Simulation summary

## SnCN2 [R-3m]
DFT-r2SCAN results
net magnetic moment: 0.00 μB/atom

## ruthenium osmium silicide Ru3OsSi4 [No. 146]
DFT-r2SCAN results
net magnetic moment: 0.00 μB/atom

## YAu2Zn [Fm-3m]
DFT-r2SCAN results
net magnetic moment: 0.00 μB/atom

## TiNb2O3 [P4/mmm]
DFT-r2SCAN results
net magnetic moment: 0.00 μB/atom

## cesium silver sulfide CsAg3S8 [No. 166]
DFT-r2SCAN results
net magnetic moment: 0.00 μB/atom

## NaNbNF3 [No. 36]
r2SCAN+rVV10 results
net magnetic moment: 0.00 μB/atom

## thallium indium chloride TlInCl2 [No. 11]
r2SCAN+rVV10 results
net magnetic moment: 0.00 μB/atom

## PbIF [P4/nmm]
rev-vdW-DF2 results
net magnetic moment: 0.00 μB/atom

## GeSi2Se6 [No. 1]
DFT-r2SCAN results
net magnetic moment: 0.00 μB/atom

## Lu2Se2ClF [No. 11]
r2SCAN+D4 results
net magnetic moment: 0.00 μB/atom

## LuSF [No. 166]
DFT-r2SCAN results
net magnetic moment: 0.00 μB/atom

## Th2Tc3Al [Cmcm]
DFT-r2SCAN results
net magnetic moment: 0.00 μB/atom

## HI [No. 36]
r2SCAN+D4 results
net magnetic moment: 0.00 μB/atom

## Sr-Pt-Ga compound SrPt3Ga2 [No. 191]
DFT-r2SCAN results
net magnetic moment: 0.00 μB/atom

## samarium iridium boride SmIr3B2 [No. 191]
DFT-r2SCAN results
remark: 4f moments left out
net magnetic moment: 0.00 μB/atom

## barium gallium oxide BaGa2O4 [No. 82]
DFT-r2SCAN results
net magnetic moment: 0.00 μB/atom

## In2Se3 [P21/m]
DFT-r2SCAN results
net magnetic moment: 0.00 μB/atom

## La-Rh-Ga compound LaRh3Ga2 [No. 191]
DFT-PBE results
net magnetic moment: 0.00 μB/atom

## Zr3Ga [Pm-3m]
DFT-r2SCAN results
net magnetic moment: 0.00 μB/atom

## lithium calcium scandium carbide LiCaSc2C4 [No. 71]
DFT-r2SCAN results
net magnetic moment: 0.00 μB/atom

## Ba2(O2)F2 [C2/m]
BEEF-vdW results
net magnetic moment: 0.00 μB/atom

## Os-Sn compound OsSn2 [No. 140]
DFT-r2SCAN results
net magnetic moment: 0.00 μB/atom

## Na5Si(PO4)3 [No. 155]
DFT-r2SCAN results
net magnetic moment: 0.00 μB/atom

## TaNS [No. 166]
DFT-r2SCAN results
net magnetic moment: 0.00 μB/atom

## cesium hafnium fluoride CsHfF5 [No. 123]
DFT-r2SCAN results
net magnetic moment: 0.00 μB/atom

## potassium sodium chloride K2NaCl3 [No. 164]
r2SCAN+rVV10 results
net magnetic moment: 0.00 μB/atom

## RbCu2S2 [I4/mmm]
DFT-r2SCAN results
net magnetic moment: 0.00 μB/atom

## Th-Au-Zn compound ThAu2Zn2 [No. 139]
DFT-PBEsol results
net magnetic moment: 0.00 μB/atom

## PdAsP [No. 9]
r2SCAN+rVV10 results
net magnetic moment: 0.00 μB/atom

## hafnium mercury boride Hf3Hg2B4 [No. 164]
r2SCAN+rVV10 results
net magnetic moment: 0.00 μB/atom

## strontium zinc fluoride SrZn2F6 [No. 162]
DFT-r2SCAN results
net magnetic moment: 0.00 μB/atom

## PbCuSeF [No. 129]
r2SCAN+rVV10 results
net magnetic moment: 0.00 μB/atom